DFT results

crystal & case & theory & remark & ν̃_harm [cm⁻¹] \\
\hline
(101)-oriented alpha-cristobalite SiO$_{2}$ with 4.9 Q3 Si-OH surface sites per nm² & band of the O-H stretch of OH bonded to Al and Hf (one mode per cell) at the reacting site after the step Hf-O-H* + AlMe3 → Hf-O-AlMe2* + CH4 (earlier: HfCl4 binds at O-H and loses Cl as HCl, then H2O replaces the grafted group's Cl with OH, releasing HCl (three times)), slab model with a cell area of 1.6 nm² & GGA-PBEsol & such values missed their lab check in r2SCAN+rVV10; the product may have lower forms & 3758 \\